DFT results

An O atom (bonded to 3 In; 3.84 Å from the defect) at an O vacancy with one H 3.2 Å away (charge -1; as H on metal; the missing O was bonded to 4 In; the metals nearest to the vacant site are In at 1.8 Å, In at 1.8 Å, In at 2.4 Å, In at 3.8 Å and In at 3.8 Å) in amorphous In-Ga oxide (In:Ga = 3:1) was studied in LAK on r2SCAN geometries (remark: such values missed their lab check; a learned potential made the glass; metals trap two of the electrons, and in HSE06 such forms are almost never as stable as charge +1), where its quadrupole coupling C_Q of ¹⁷O equals 4.12 MHz.